Computed values

According to LAK on r2SCAN geometries, an O atom (bonded to 1 In, 1 Ga and 1 Zn; 3.59 Å from the defect) at interstitial H (charge -1; as H on metal; nearest metals In at 1.8 Å, Zn at 2.1 Å, In at 2.8 Å, Ga at 3.1 Å and Zn at 3.3 Å) in non-crystalline InGaZnO4 formed by cooling at 270 kelvin per picosecond (remark: such values missed their lab check; a learned potential made the glass; usually not the lowest form at this charge; includes a lasting rearrangement of the glass; the sign means little, as η is near 1) has a quadrupole coupling C_Q of ¹⁷O of -4.07 MHz.